Simulation summary

Calculations on SiH4(ads) → SiH3(ads) + H(ads) on Mo(110) at a Cl precoverage of 5.3 nm⁻² (periodic surface cell of 1.12 square nanometres) with RPBE//rev-vdW-DF2 (remark: the layer rearranges into a higher form than its reference, and a lower one may exist) yield a reverse activation barrier from the separately adsorbed products of 0.57 eV and an apparent activation energy relative to the gas-phase reactant of -0.79 eV.

With r2SCAN+rVV10//rev-vdW-DF2, we obtain for the reaction RuO3* → RuO2* + O* on Ru(0001) precovered with 3.9 C per nm² (1.02 nm² cell) (remark: the same calculation in rev-vdW-DF2 missed its lab check on clean surfaces' barriers; the layer rearranges into a higher form than its reference, and a lower one may exist; the search may have missed a lower arrangement of the layer) a reverse activation barrier from the separately adsorbed products of 0.85 eV.